{"compound": "polar o-HfO₂ with 12.5% of the cations replaced by In and 3.12% of the O sites left vacant as compensation", "system": "stress-free, one quasi-random Hf28In4O62 cell", "method": "r2SCAN+rVV10", "mean Bader charge of In [e]": 2.00, "mean Bader charge of Hf [e]": 2.72, "mean Bader charge of O [e]": -1.36}
{"compound": "monoclinic P21/c ZrO₂ co-doped with In (6.25%) and Nb (6.25%) on the cation sublattice", "system": "stress-free, one quasi-random Zr28In2Nb2O64 cell", "method": "r2SCAN+rVV10", "mean Bader charge of In [e]": 2.03, "mean Bader charge of Zr [e]": 2.68, "mean Bader charge of Nb [e]": 2.88, "mean Bader charge of O [e]": -1.33}